Calculations on the (100) surface of tetragonal Sb$_2$OTe$_2$ (space group P4/nmm) with r2SCAN+rVV10 yield an ionization energy of 4.83 eV. Calculations on the (105) surface of SrBi2Ta2O9 (space group I4/mmm) with r2SCAN yield an ionization energy of 6.53 eV. Calculations on the (110) surface of tetragonal Sc$_2$WO$_6$ (space group P4$_2$/mnm) with r2SCAN yield an ionization energy of 7.36 eV. Calculations on the (010) surface of orthorhombic Sr$_2$Zn$_3$O$_5$ (space group Immm) with r2SCAN yield an ionization energy of 4.40 eV. With r2SCAN+rVV10, we obtain for the (100) surface of orthorhombic Ba$_4$P$_2$O (space group Pbca) an ionization energy of 2.27 eV. With r2SCAN, we obtain for the (120) surface of tetragonal ordered CdTe$_{0.2}$S$_{0.8}$ (space group I$\bar{4}$) an ionization energy of 6.01 eV. Calculations on the (110) surface of monoclinic NiSiO$_3$ (space group C2/c) with r2SCAN+U yield an ionization energy of 7.29 eV. Calculations on the (100) surface of tetragonal ZnAl$_2$Te$_4$ (space group I$\bar{4}$) with r2SCAN yield an ionization energy of 5.52 eV. Calculations on the (01$\bar{1}$2) surface of rhombohedral MgCN$_2$ (space group R$\bar{3}$m) with r2SCAN yield an ionization energy of 5.67 eV. Calculations on the (010) surface of cobaltite (CoAsS) (nonmagnetic calculation) with r2SCAN yield an ionization energy of 5.55 eV. Calculations on the (110) surface of tetragonal Zn$_2$SiO$_4$ (space group I$\bar{4}$2d) with r2SCAN+rVV10 yield an ionization energy of 7.74 eV. With r2SCAN+U, we obtain for the (001) surface of triclinic BaCuO$_2$(O$_2$) (space group P$\bar{1}$) an ionization energy of 4.72 eV. With r2SCAN+rVV10, we obtain for the (10-14) surface of CsHoTe2 (space group R-3m) (remark: 4f levels left out) an ionization energy of 4.43 eV. Calculations on the (110) surface of orthorhombic Mg$_2$ZnSe$_2$S (space group Cmc2$_1$) with r2SCAN yield an ionization energy of 6.50 eV. Calculations on the (110) surface of tetragonal MnO$_2$ (space group I4/m) with r2SCAN+U yield an ionization energy of 7.64 eV. With r2SCAN, we obtain for the (11-1) surface of NiTeO4 (space group P21/c) an ionization energy of 7.15 eV. With r2SCAN, we obtain for the (100) surface of spinel MnSc$_2$S$_4$ an ionization energy of 5.97 eV. Calculations on the (100) surface of stephanite (Ag$_5$SbS$_4$) with r2SCAN+rVV10 yield an ionization energy of 5.25 eV. Calculations on the (01$\bar{1}$2) surface of rhombohedral AuAlS$_2$ (space group R$\bar{3}$m) with r2SCAN yield an ionization energy of 6.28 eV. With r2SCAN, we obtain for the (111) surface of bixbyite La$_2$O$_3$ an ionization energy of 4.91 eV. With r2SCAN, we obtain for the (111) surface of Sr2LaSbO6 (space group P21/c) an ionization energy of 5.52 eV. Calculations on the (100) surface of orthorhombic Na$_2$SiOS$_2$ (space group Cmc2$_1$) with r2SCAN+rVV10 yield an ionization energy of 5.36 eV. With r2SCAN, we obtain for the (010) surface of Cd4ZnO5 (space group Cmc21) an ionization energy of 5.68 eV. With r2SCAN, we obtain for the (010) surface of orthorhombic CdZn$_2$O$_3$ (space group Cmc2$_1$) an ionization energy of 5.77 eV.